Within r2SCAN+rVV10, La3SnN in P6_3/mmc is found to have a net spin moment of 0.25 Bohr magnetons per atom.